ZrFeSb in P63mc, (11-20) surface, 10.8 Å film
functional: HISS
theoretical electronic band gap: 0.00 eV

NaC in Immm, (010) surface, 8.1 Å film
functional: HLE17
theoretical minimum direct band gap: 4.375 eV

TaS2, Bi-on-S substitution in a sheet, 1 of 24 replaced
functional: LDA
remark: doubtful: it includes the strain energy of another functional's geometry
substitutional energy: 2.56 eV

triclinic H2CuFe2As2O10 in P-1
functional: HSE06
remark: not the ground state; doubtful
theoretical largest gap near EF: 3.582 eV
theoretical ε(lowest unoccupied) − ε(highest occupied): 3.582 eV
largest atomic spin magnetic moment: 4.259 μB